PET-OMAD-S (machine-learned potential) predicts that TiSiO4 [P-6m2] (+2% uniaxial strain along [1-100]) has an E(ε) − E(0) of 1.885 meV per atom and an applied uniaxial stress (σ > 0 for tension) of 1.522 GPa.
MACE-MPA-0 (machine-learned potential) gives Co9S8 [Fm-3m] (+2.25% biaxial strain in the (001) plane) an E(ε) − E(0) of 9.546 meV per atom and a direction-averaged in-plane stress σip (positive for tension) of 4.748 GPa.
GGA-PBEsol predicts that Li2O [Fm-3m] (+0.8% biaxial strain in the (111) plane) has an E(ε) − E(0) of 0.320 meV per atom and a direction-averaged in-plane stress σip (positive for tension) of 1.397 GPa.
GGA-PBE gives defect chalcopyrite cadmium gallium telluride [No. 82] (-1.5% uniaxial strain along [001]) an E(ε) − E(0) of 0.668 meV per atom and an applied uniaxial stress (σ > 0 for tension) of -0.365 GPa.
GGA-PBE gives I2 K4 O1 [No. 139] (-2% biaxial strain in the (100) plane) an E(ε) − E(0) of 3.210 meV per atom and a direction-averaged in-plane stress σip (positive for tension) of -0.694 GPa.
r²SCAN+D3(BJ) predicts that ordered Cd0.5Hg0.5S0.5Te0.5 [No. 156] (+2.4% uniaxial strain along [0001]) has an E(ε) − E(0) of 3.043 meV per atom and an applied uniaxial stress (σ > 0 for tension) of 1.419 GPa.
GFN1-xTB (tight binding) predicts that ordered In0.5Ga0.25Al0.25N [No. 8] (+1.5% uniaxial strain along [100]) has an E(ε) − E(0) of 0.904 meV per atom and an applied uniaxial stress (σ > 0 for tension) of 1.483 GPa.
GFN1-xTB (tight binding) predicts that GeSi2 [P-3m1] (-3.6% biaxial strain in the (0001) plane) has an E(ε) − E(0) of 34.27 meV per atom and a direction-averaged in-plane stress σip (positive for tension) of -6.954 GPa.